r2SCAN meta-GGA run on NbV3C4 in Pmm2, no. 25 finished: lowest Γ-point phonon frequency excluding acoustic modes (imaginary reported as negative) = 127.5 cm⁻¹
r2SCAN meta-GGA run on LiNbO3-type zinc metastannate, under uniaxial strain of +4.5% in the [1-100] direction finished: lowest Γ-point phonon frequency excluding acoustic modes (imaginary reported as negative) = 105.1 cm⁻¹, average ε∞ = 4.429, orientationally averaged refractive index in the long-wavelength limit = 2.105
r2SCAN meta-GGA run on VSi in P213, no. 198 finished: lowest Γ-point phonon frequency excluding acoustic modes (imaginary reported as negative) = 168.4 cm⁻¹
r2SCAN meta-GGA run on Pb2CdSnSe4 in R3m, no. 160, under uniaxial strain of +1.6% in the [0001] direction finished: lowest Γ-point phonon frequency excluding acoustic modes (imaginary reported as negative) = 22.01 cm⁻¹